We ran DFT-r2SCAN on ordered In0.6Al0.1Ga0.3P0.4As0.6 (Pm, no. 6) and found that its average volume per atom is 25.1 A^3/atom. We ran SevenNet-0 (machine-learned potential) on GeSiCSn (C2, no. 5) and found that its average volume per atom is 17.9 A^3/atom.